DFT results

crystal	symmetry	theory	result	experiment
ScZrFe4	F-43m	r2SCAN meta-GGA	density 6.76 g/cm³; energy above competing phases -11 meV/atom; cohesive energy 4.94 eV/atom; states at Fermi level 0.34 per eV per atom	-
PbGeS3	P21/c	r2SCAN+rVV10	density 5.02 g/cm³; energy above competing phases -14 meV/atom; cohesive energy 3.82 eV/atom	density = 5.05 g/cm³ (monoclinic)
Ga$_{3}$Nb$_{2}$Ti$_{3}$	P6$_{3}$/mcm	r2SCAN meta-GGA	density 6.61 g/cm³; energy above competing phases 63 meV/atom; cohesive energy 4.85 eV/atom; states at Fermi level 0.32 per eV per atom	-
half-Heusler BiPtLa	-	DFT (PBEsol)	density 11.15 g/cm³; energy above competing phases -58 meV/atom; states at Fermi level 0.01 per eV per atom	-
Tm6WO12	R-3	r2SCAN+rVV10	density 9.58 g/cm³; energy above competing phases -16 meV/atom	-
cubic perovskite NbSrO$_{3}$	Pm$\bar{3}$m	r2SCAN+rVV10	density 5.81 g/cm³; cohesive energy 6.60 eV/atom; states at Fermi level 0.236 per eV per atom	-
Ag$_{2}$Mg$_{9}$Ac	I4$_{1}$/amd	r2SCAN meta-GGA	density 3.95 g/cm³; energy above competing phases -11 meV/atom; cohesive energy 2.21 eV/atom; states at Fermi level 0.39 per eV per atom	-
n = 3 Ruddlesden-Popper Mn$_{3}$Ca$_{4}$O$_{10}$	-	r2SCAN+U	density 4.37 g/cm³; energy above competing phases 7 meV/atom	-
Ta$_{3}$ZrC$_{4}$	Cmmm	r2SCAN meta-GGA	density 12.29 g/cm³; energy above competing phases -1 meV/atom; cohesive energy 8.26 eV/atom; states at Fermi level 0.29 per eV per atom	-
PtSr$_{4}$O$_{6}$	R$\bar{3}$c	r2SCAN meta-GGA	density 6.52 g/cm³; energy above competing phases -83 meV/atom; cohesive energy 5.21 eV/atom	-
YHf2B6	P6/mmm	DFT (PBEsol)	density 9.10 g/cm³; energy above competing phases -6 meV/atom; states at Fermi level 0.16 per eV per atom	-
Zn$_{2}$BaSi$_{2}$O$_{7}$	Cmcm	r2SCAN meta-GGA	density 4.31 g/cm³; energy above competing phases -3 meV/atom; cohesive energy 5.53 eV/atom	-